First-principles data

Crystal & Symmetry & System & Method & Result \\
\hline
monoclinic Cs$_{2}$K$_{2}$RuO$_{4}$ & C2/m, no. 12 & Mössbauer hyperfine parameters of 99Ru & r²SCAN & chemical isomer shift of Ru relative to ruthenium metal 0.36 mm/s; eQV_zz(Ru) 0.07 mm/s; electric field gradient V$_{zz}$ at Ru 0.95 ×10²¹ V/m²; asymmetry parameter η of the Ru EFG tensor 0.99 \\
monoclinic CuRuO$_{4}$ & P2$_{1}$/c, no. 14 & Mössbauer hyperfine parameters of 99Ru & r²SCAN & chemical isomer shift of Ru relative to ruthenium metal 0.19 mm/s; eQV_zz(Ru) -0.95 mm/s; electric field gradient V$_{zz}$ at Ru -12.3 ×10²¹ V/m²; asymmetry parameter η of the Ru EFG tensor 0.97 \\
RuS2 & Pnnm & 99Ru Mössbauer spectrum & r²SCAN & chemical isomer shift of Ru relative to ruthenium metal -0.43 mm/s; eQV_zz(Ru) 0.35 mm/s; electric field gradient V$_{zz}$ at Ru 4.56 ×10²¹ V/m²; asymmetry parameter η of the Ru EFG tensor 0.81 \\
tetragonal CaRu$_{2}$Sn$_{2}$B & P4/mmm, no. 123 & Mössbauer hyperfine parameters of 99Ru & r²SCAN & chemical isomer shift of Ru relative to ruthenium metal -0.50 mm/s; eQV_zz(Ru) -0.34 mm/s; electric field gradient V$_{zz}$ at Ru -4.37 ×10²¹ V/m²; asymmetry parameter η of the Ru EFG tensor 0.70 \\
tetragonal Y$_{5}$Ru$_{2}$Zn & I4/mcm, no. 140 & Mössbauer hyperfine parameters of 99Ru & r²SCAN & chemical isomer shift of Ru relative to ruthenium metal 0.23 mm/s; eQV_zz(Ru) -0.40 mm/s; electric field gradient V$_{zz}$ at Ru -5.12 ×10²¹ V/m²; asymmetry parameter η of the Ru EFG tensor 0.16 \\
LaCoRu & Imma & 99Ru Mössbauer spectrum & r²SCAN & chemical isomer shift of Ru relative to ruthenium metal 0.02 mm/s; eQV_zz(Ru) -0.73 mm/s; electric field gradient V$_{zz}$ at Ru -9.38 ×10²¹ V/m²; asymmetry parameter η of the Ru EFG tensor 0.81 \\
SrNiRuO6 & C2 & 99Ru Mössbauer spectrum & r²SCAN & chemical isomer shift of Ru relative to ruthenium metal 0.33 mm/s; eQV_zz(Ru) -0.73 mm/s; electric field gradient V$_{zz}$ at Ru -9.45 ×10²¹ V/m²; asymmetry parameter η of the Ru EFG tensor 0.21 \\
tetragonal RhSnRuO$_{6}$ & P4$_{2}$nm, no. 102 & Mössbauer hyperfine parameters of 99Ru & r²SCAN & chemical isomer shift of Ru relative to ruthenium metal -0.15 mm/s; eQV_zz(Ru) 1.28 mm/s; electric field gradient V$_{zz}$ at Ru 16.5 ×10²¹ V/m²; asymmetry parameter η of the Ru EFG tensor 0.13 \\
hexagonal SrRuGe$_{3}$ & P6$_{3}$/mmc, no. 194 & Mössbauer hyperfine parameters of 99Ru & r²SCAN & chemical isomer shift of Ru relative to ruthenium metal -0.57 mm/s; eQV_zz(Ru) 0.35 mm/s; electric field gradient V$_{zz}$ at Ru 4.54 ×10²¹ V/m²; asymmetry parameter η of the Ru EFG tensor 0.00 \\
orthorhombic V$_{2}$RuSi & Ama2, no. 40 & Mössbauer hyperfine parameters of 99Ru & r²SCAN & chemical isomer shift of Ru relative to ruthenium metal -0.13 mm/s; eQV_zz(Ru) 0.53 mm/s; electric field gradient V$_{zz}$ at Ru 6.82 ×10²¹ V/m²; asymmetry parameter η of the Ru EFG tensor 0.20 \\
orthorhombic Y$_{2}$BiRuO$_{8}$ & Cmmm, no. 65 & Mössbauer hyperfine parameters of 99Ru & r²SCAN & chemical isomer shift of Ru relative to ruthenium metal 0.14 mm/s; eQV_zz(Ru) -1.23 mm/s; electric field gradient V$_{zz}$ at Ru -15.8 ×10²¹ V/m²; asymmetry parameter η of the Ru EFG tensor 0.36 \\
LuRuH4 & Ama2 & 99Ru Mössbauer spectrum & r²SCAN & chemical isomer shift of Ru relative to ruthenium metal -0.30 mm/s; eQV_zz(Ru) 0.19 mm/s; electric field gradient V$_{zz}$ at Ru 2.51 ×10²¹ V/m²; asymmetry parameter η of the Ru EFG tensor 0.03 \\
LiMg2RuH7 & P63/mmc & 99Ru Mössbauer spectrum & r²SCAN & chemical isomer shift of Ru relative to ruthenium metal -0.11 mm/s; eQV_zz(Ru) 0.01 mm/s; electric field gradient V$_{zz}$ at Ru 0.07 ×10²¹ V/m²; asymmetry parameter η of the Ru EFG tensor 0.00 \\
rhombohedral Y$_{4}$Ru$_{2}$Pd & R$\bar{3}$m, no. 166 & Mössbauer hyperfine parameters of 99Ru & r²SCAN & chemical isomer shift of Ru relative to ruthenium metal 0.19 mm/s; eQV_zz(Ru) -0.01 mm/s; electric field gradient V$_{zz}$ at Ru -0.13 ×10²¹ V/m²; asymmetry parameter η of the Ru EFG tensor 0.00 \\
monoclinic Bi$_{2}$RuO$_{5}$ & P2$_{1}$/c, no. 14 & Mössbauer hyperfine parameters of 99Ru & r²SCAN & chemical isomer shift of Ru relative to ruthenium metal -0.28 mm/s; eQV_zz(Ru) 1.21 mm/s; electric field gradient V$_{zz}$ at Ru 15.7 ×10²¹ V/m²; asymmetry parameter η of the Ru EFG tensor 0.36 \\
monoclinic RuOF & P2$_{1}$/c, no. 14 & Mössbauer hyperfine parameters of 99Ru & r²SCAN & chemical isomer shift of Ru relative to ruthenium metal -0.65 mm/s; eQV_zz(Ru) -0.77 mm/s; electric field gradient V$_{zz}$ at Ru -9.88 ×10²¹ V/m²; asymmetry parameter η of the Ru EFG tensor 0.29 \\
orthorhombic V$_{2}$RuIr & Amm2, no. 38 & Mössbauer hyperfine parameters of 99Ru & r²SCAN & chemical isomer shift of Ru relative to ruthenium metal 0.02 mm/s; eQV_zz(Ru) -0.17 mm/s; electric field gradient V$_{zz}$ at Ru -2.22 ×10²¹ V/m²; asymmetry parameter η of the Ru EFG tensor 0.59 \\
cubic CrNiRuAl & F$\bar{4}$3m, no. 216 & Mössbauer hyperfine parameters of 99Ru & r²SCAN & chemical isomer shift of Ru relative to ruthenium metal -0.15 mm/s; eQV_zz(Ru) 0.00 mm/s \\
monoclinic Zr$_{6}$RuIr$_{5}$ & P2/m, no. 10 & Mössbauer hyperfine parameters of 99Ru & r²SCAN & chemical isomer shift of Ru relative to ruthenium metal -0.12 mm/s; eQV_zz(Ru) 0.36 mm/s; electric field gradient V$_{zz}$ at Ru 4.67 ×10²¹ V/m²; asymmetry parameter η of the Ru EFG tensor 0.67 \\
InRuO4 & P2/c & 99Ru Mössbauer spectrum & r²SCAN & chemical isomer shift of Ru relative to ruthenium metal 0.03 mm/s; eQV_zz(Ru) 0.13 mm/s; electric field gradient V$_{zz}$ at Ru 1.69 ×10²¹ V/m²; asymmetry parameter η of the Ru EFG tensor 0.10 \\
NbV3Ru2 & Cmmm & 99Ru Mössbauer spectrum & r²SCAN & chemical isomer shift of Ru relative to ruthenium metal 0.10 mm/s; eQV_zz(Ru) 0.33 mm/s; electric field gradient V$_{zz}$ at Ru 4.23 ×10²¹ V/m²; asymmetry parameter η of the Ru EFG tensor 0.17 \\
orthorhombic CaRuGa$_{4}$ & Pmma, no. 51 & Mössbauer hyperfine parameters of 99Ru & r²SCAN & chemical isomer shift of Ru relative to ruthenium metal -0.33 mm/s; eQV_zz(Ru) 0.14 mm/s; electric field gradient V$_{zz}$ at Ru 1.75 ×10²¹ V/m²; asymmetry parameter η of the Ru EFG tensor 0.88 \\
trigonal AcSnRuO$_{6}$ & P$\bar{3}$1c, no. 163 & Mössbauer hyperfine parameters of 99Ru & r²SCAN & chemical isomer shift of Ru relative to ruthenium metal 0.07 mm/s; eQV_zz(Ru) 0.07 mm/s; electric field gradient V$_{zz}$ at Ru 0.85 ×10²¹ V/m²; asymmetry parameter η of the Ru EFG tensor 0.30 \\
tetragonal Ru$_{2}$HfIn & P4/mmm, no. 123 & Mössbauer hyperfine parameters of 99Ru & r²SCAN & chemical isomer shift of Ru relative to ruthenium metal -0.44 mm/s; eQV_zz(Ru) -0.23 mm/s; electric field gradient V$_{zz}$ at Ru -2.99 ×10²¹ V/m²; asymmetry parameter η of the Ru EFG tensor 0.00 \\